LiNbO3-type ZnSnO3 (R3c); HSE06, on the structure from r²SCANh, of the electrons alone, at long wavelengths; refractive index n (HSE06) 2.006; HSE06 birefringence 0.032
Th5Rh2 (C2/c); isotropic Eliashberg theory in r²SCAN; superconducting critical temperature Tc (isotropic Migdal–Eliashberg, r2SCAN) 4.2 K